Q: What does DFT-r2SCAN give for a dilute Ir impurity in ZrRhSn in P-62c (remark: it replaces Rh)?
A: The solution energy at the solubility limit is -0.11 eV and the volume change of the host lattice is 0.4 Å³ per solute atom.

Task: estimate the DFT-r2SCAN result for a dilute Se solute in Ta3Ge in I-4 (remark: it replaces Ge).
Answer: solution energy at the solubility limit 0.76 eV and volume change of the host lattice -0.9 Å³ per solute atom

Task: estimate the DFT-r2SCAN result for a dilute Si impurity in WFe2 Laves phase (remark: it replaces Fe).
Answer: solution energy at the solubility limit -0.48 eV and volume change of the host lattice -2.6 Å³ per solute atom

Task: estimate the DFT-r2SCAN result for a dilute Mg solute in TiAl3 in I4/mmm (remark: it replaces Ti).
Answer: solution energy at the solubility limit 0.50 eV and volume change of the host lattice 6.0 Å³ per solute atom

Task: estimate the r2SCAN+rVV10 result for a dilute Ru impurity in coloradoite (HgTe) (remark: it replaces Hg).
Answer: solution energy at the solubility limit 2.40 eV and volume change of the host lattice -18.1 Å³ per solute atom

Task: estimate the DFT-r2SCAN result for a dilute Y impurity in Mn3Sn2 in Pnma (remark: it replaces Mn).
Answer: solution energy at the solubility limit 1.76 eV, volume change of the host lattice 26.3 Å³ per solute atom and solute magnetic moment -0.1 μ_B

Task: estimate the DFT-r2SCAN result for a dilute Te impurity in Ni3Sn4 in C2/m (remark: it replaces Sn).
Answer: solution energy at the solubility limit 0.72 eV and volume change of the host lattice 2.7 Å³ per solute atom

Task: estimate the DFT-r2SCAN result for a dilute Al impurity in Cu3Ag in P4/mmm (remark: it replaces Ag).
Answer: solution energy at the solubility limit 0.01 eV and volume change of the host lattice -3.2 Å³ per solute atom

Task: estimate the DFT-r2SCAN result for a dilute Cu impurity in ErP in Fm-3m (remark: it replaces P).
Answer: solution energy at the solubility limit 0.59 eV and volume change of the host lattice -0.4 Å³ per solute atom

Task: estimate the DFT-r2SCAN result for a dilute Ag impurity in B2 RuAl (remark: it replaces Ru).
Answer: solution energy at the solubility limit 0.19 eV and volume change of the host lattice 3.5 Å³ per solute atom

Task: estimate the DFT-r2SCAN result for a dilute Nb solute in tetragonal Mo5Si3 in I4/mcm (remark: it replaces Mo).
Answer: solution energy at the solubility limit 0.00 eV and volume change of the host lattice 2.6 Å³ per solute atom

Q: What does DFT-r2SCAN give for a dilute W impurity in ScNiSn in P-62m (remark: it replaces Sc)?
A: The solution energy at the solubility limit is 1.61 eV and the volume change of the host lattice is -4.5 Å³ per solute atom.

Q: What does DFT-r2SCAN give for dilute Ta at the Mo position in orthorhombic Mo2C?
A: The solution energy at the solubility limit is 0.10 eV and the volume change of the host lattice is 1.9 Å³ per solute atom.

Task: estimate the DFT-r2SCAN result for a dilute Se impurity in L12 MnNi3 in Pm-3m (remark: it replaces Mn).
Answer: solution energy at the solubility limit 1.31 eV and volume change of the host lattice 2.0 Å³ per solute atom

Q: What does DFT-r2SCAN give for a dilute As impurity in AuCu3-type YTl3 (remark: it replaces Tl)?
A: The solution energy at the solubility limit is 1.84 eV and the volume change of the host lattice is -1.3 Å³ per solute atom.

Q: What does DFT-r2SCAN give for a dilute P impurity in Sc5Ge3 in P63/mcm (remark: it replaces Ge)?
A: The solution energy at the solubility limit is 0.13 eV and the volume change of the host lattice is -5.5 Å³ per solute atom.

Q: What does DFT-r2SCAN give for a dilute Si impurity in Hf2Ga3 in Fdd2 (remark: it replaces Ga)?
A: The solution energy at the solubility limit is 0.21 eV and the volume change of the host lattice is -2.8 Å³ per solute atom.

Task: estimate the r2SCAN+rVV10 result for a dilute Al impurity in anti-CdCl2-type Y2C (remark: it replaces Y).
Answer: solution energy at the solubility limit 1.55 eV and volume change of the host lattice -11.8 Å³ per solute atom

Q: What does DFT-r2SCAN give for dilute F at the C position in rock salt TaC in Fm-3m?
A: The solution energy at the solubility limit is 2.01 eV and the volume change of the host lattice is 4.8 Å³ per solute atom.

Task: estimate the DFT-r2SCAN result for a dilute Zr impurity in WFe2P12 in Pbcn (remark: it replaces W).
Answer: solution energy at the solubility limit 0.70 eV and volume change of the host lattice 14.9 Å³ per solute atom

Task: estimate the DFT-r2SCAN result for a dilute Pt impurity in MoN in P63/mmc (remark: it replaces Mo).
Answer: solution energy at the solubility limit 4.02 eV and volume change of the host lattice 3.6 Å³ per solute atom

Q: What does DFT-r2SCAN give for a dilute Pt solute in rock-salt HfN in Fm-3m (remark: it replaces N)?
A: The solution energy at the solubility limit is 4.76 eV and the volume change of the host lattice is 18.1 Å³ per solute atom.

Q: What does DFT-r2SCAN give for a dilute Cu impurity in CaAu3Ga in Pa-3 (remark: it replaces Ga)?
A: The solution energy at the solubility limit is 0.15 eV and the volume change of the host lattice is 1.5 Å³ per solute atom.

Q: What does DFT-r2SCAN give for a dilute O solute on N's site in Ti8CN7 in Fm-3m?
A: The solution energy at the solubility limit is -0.07 eV and the volume change of the host lattice is 0.9 Å³ per solute atom.